Calculated properties

We ran hybrid DFT (HSE06) on the (001) surface of LaPdSn2 (space group Cmcm) (4.6 Å film) (remark: doubtful: it includes the strain energy of another functional's geometry) and found that its surface energy γ is 0.92 J m⁻².
When IrCo3Cr4C2 (space group Cm, monoclinic) is calculated with SevenNet-l3i5 (machine-learned potential), the E_f is -0.04 eV/atom.